DFT results

[r²SCAN] scandium pyrogermanate [No. 11]: crystal density = 4.37 g/cm^3, energy above the convex hull of competing phases = 84 meV/atom, crystal binding energy relative to isolated atoms = 5.93 eV/atom
[r²SCAN] Al3BN4 [No. 8]: crystal density = 3.30 g/cm^3, energy above the convex hull of competing phases = 259 meV/atom, crystal binding energy relative to isolated atoms = 5.82 eV/atom
[r²SCAN] La3Si4 [Immm]: crystal density = 5.23 g/cm^3, energy above the convex hull of competing phases = -6 meV/atom, crystal binding energy relative to isolated atoms = 5.13 eV/atom, density of states at the Fermi level = 0.53 per eV per atom
[r²SCAN] Ga3CoZr4 [No. 25]: crystal density = 7.04 g/cm^3, energy above the convex hull of competing phases = 70 meV/atom, crystal binding energy relative to isolated atoms = 5.05 eV/atom, density of states at the Fermi level = 0.65 per eV per atom
[r²SCAN] PrGeSi [No. 74]: crystal density = 6.00 g/cm^3, energy above the convex hull of competing phases = 47 meV/atom, density of states at the Fermi level = 0.37 per eV per atom
[r²SCAN] Li2Ca2Cu15 [R-3m]: crystal density = 6.67 g/cm^3, energy above the convex hull of competing phases = -7 meV/atom, crystal binding energy relative to isolated atoms = 3.55 eV/atom, density of states at the Fermi level = 0.31 per eV per atom
[r²SCAN] LuAP (LuAP): crystal density = 8.37 g/cm^3, energy above the convex hull of competing phases = 8 meV/atom, crystal binding energy relative to isolated atoms = 6.90 eV/atom; vs experiment: density 8.34 g/cm³ (perovskite, single crystal)
[r²SCAN] 1T-silicon disulfide: crystal density = 2.63 g/cm^3, energy above the convex hull of competing phases = 132 meV/atom, crystal binding energy relative to isolated atoms = 4.15 eV/atom; vs experiment: SiS2 (Ibam): cohesive energy 4.21 eV per atom (heats of formation); SiS2 (orthorhombic, Ibam): density 2.02 g/cm³
[r²SCAN] Cu3SiS4 [Pmn21]: crystal density = 4.14 g/cm^3, energy above the convex hull of competing phases = -13 meV/atom, crystal binding energy relative to isolated atoms = 4.05 eV/atom, density of states at the Fermi level = 0.63 per eV per atom
[r²SCAN] Ru3ThC [No. 221]: crystal density = 12.18 g/cm^3, energy above the convex hull of competing phases = -37 meV/atom, crystal binding energy relative to isolated atoms = 6.79 eV/atom, density of states at the Fermi level = 0.38 per eV per atom
[r²SCAN] Li4LaGe2 [P42/mnm]: crystal density = 3.80 g/cm^3, energy above the convex hull of competing phases = 35 meV/atom, crystal binding energy relative to isolated atoms = 3.10 eV/atom, density of states at the Fermi level = 0.54 per eV per atom
[r²SCAN] Hf4YN5 [No. 87]: crystal density = 12.01 g/cm^3, energy above the convex hull of competing phases = 55 meV/atom, crystal binding energy relative to isolated atoms = 7.24 eV/atom, density of states at the Fermi level = 0.28 per eV per atom